Computed values

According to PBEsol + Boltzmann transport with a constant mean free path, Heusler LiAg2In (space group Fm-3m) (r2SCAN structure) (remark: the same calculation in r2SCAN missed its lab check) has an ordinary weak-field Hall coefficient at 295 K (negative if electron-like) of 0.638 ×10⁻¹⁰ m³/C. At the r2SCAN ΔSCF on r2SCAN+rVV10 geometries level, a C atom (in C6H13S; bonded to 2 H, C and S) of reacted HexSH (split into C6H13S (on Mo) and H (on Mo)) on Mo(110), with half a layer of O in threefold hollows (2×1) (coverage 0.89 per nm²) (remark: its lab check passed, but had no case like this; other products may be lower) shows a core-level C 1s binding energy (from the Fermi level, calibrated to one measured line) of 284.56 eV. At the BEEF-vdW on rescaled rev-vdW-DF2 geometries level, Br in place of one Rh atom 2.2 Å below the Rh(111) surface (remark: the same calculation in rev-vdW-DF2 missed its lab check on pure metals) shows a substitution energy (Br taken from gaseous HBr minus ½ H2, Rh returned to solid Rh) of 3.08 eV and a segregation energy (from the like site 4.3 Å deep, negative if this site is favored) of -0.13 eV. According to HSE06 ΔSCF on r2SCAN+rVV10 geometries, a surface Hf atom (bonded to 6 O, and to O of the adsorbate; 3.1 Å below the adsorbate-free surface's top heavy atom) beside intact adsorbed MoO2Cl2 on HfO₂ (amorphous, 6.7 surface OH per nm²) (adsorbed at a surface density of 0.84 × 10¹⁴ per cm²) (remark: its lab check passed, but had no case like this; one small patch, and a learned potential made the glass; less sure for a transition metal in a compound) has a core-level Hf 4f7/2 binding-energy shift (relative to the substrate's own line) of 0.61 eV. According to transition-state theory on PBE0-D3(BJ), the gas-phase reaction ZrF4 + H2S → ZrF3(SH) + HF (remark: not checked against measurements; the saddle lies below the separated products; the barrier from the reactants' complex may be much higher) has a log10 of the rate per molecule in s⁻¹ under 100 Pa of the co-reactant (200 °C) of -1.9, a log10 of the rate per molecule in s⁻¹ under 100 Pa of the co-reactant (300 °C) of -1.0 and a log10 of the rate per molecule in s⁻¹ under 100 Pa of the co-reactant (400 °C) of -0.3. According to ωB97M-V/C-PCM//B3LYP-D4, the reaction of H₃O⁺(aq) with the GeO₂ model cluster GeCl₃-OGeH₃ that hydrolyzes the Ge–O bond (1 M etchant, 3 more waters treated explicitly, associative channel) (remark: this method missed its lab check) has a Gibbs energy of the product complex relative to the separated reactants (25 °C) of 45.9 kJ/mol. At the ωB97M-V/SMD//B3LYP-D4 level, the second transition state in the aqueous cleavage of the Si-O bond of Si(C2H5)(OH)2-OSiH3 (a cluster model of a low-k film or a silane's monolayer) by F⁻ (3 further explicit waters, etchant at 1 mol/L, associative path; at this point: Si-O breaks) shows a Si-O Wiberg bond order (bond to the leaving group) of 0.23, an intrinsic atomic orbital charge on the central Si of 1.82 e and an intrinsic atomic orbital charge on the leaving O of -1.03 e. At the r2SCAN-D4//ωB97X-D3(BJ) level, the gas-phase dissociative ionization e⁻ + In(SiH3)3 → In(SiH3)2⁺ + SiH3 + 2 e⁻ (remark: not checked against measurements) shows a thermochemical threshold energy at 0 K of 8.55 eV.